DFT results

formula, space group, case, theory, remark, result
OH-terminated amorphous InGaZnO4 (6.9 OH nm⁻²), -, "C atom (bonded to 3 H and In; C-In 2.18 Å) of intact adsorbed (3-dimethylaminopropyl)dimethylindium, coverage 0.86 × 10¹⁴ cm⁻²", r2SCAN on r2SCAN+rVV10 geometries, "one small patch, and a learned potential made the glass; the surface is metastable, as it has a lower form; partly dissociated, with a bond stretched by over 18%; a bond of the surface opens", "ground-state Bader charge of C -0.35 e; Bader atomic charge q(C) in the core-hole final state, hole charge counted -1.21 e; core-hole-induced increase in the adsorbate's Bader electron count (overestimates CT) 0.12"
NiSi2, "Fm-3m, no. 225", Y at the Si position, optB86b-vdW on r2SCAN geometries, not checked against measurements, dissolution energy of Y with elemental bulk Y and Si as reference states 0.64 eV
α-cristobalite SiO2(101) with 4.9 single silanols per nm², -, "reaction O-H* + Ni(dmamp)2 → O-Ni(dmamp)* + Hdmamp (first ligand exchange; dmamp = 1-dimethylamino-2-methyl-2-propoxo), 1.63 nm² cell", ωB97M-V//r2SCAN+rVV10, r2SCAN+rVV10 missed its lab check on barriers; a higher saddle may lie on the way; a lower path may exist; a spin crossing wasn't calculated, "energy barrier measured from the adsorbed state 0.36 eV; relative energy of the transition state (zero = separated reactants) -1.50 eV; ΔE‡_rev (adsorbed products) 0.23 eV; overall activation energy, largest rise from any state to a later one, with desorption included 1.36 eV"
Si (Fd-3m) with Mn on 1.56% of the Si sites (7.7×10²⁰ cm⁻³), -, "periodic array of neutral dopants, at the undoped r2SCAN lattice, site symmetry -43m, no spin-orbit coupling", HSE06 on r2SCAN geometries, not checked against measurements; one dopant per cell can't show mixed charge states, ratio of free-carrier concentration in the host bands to dopant concentration 0.00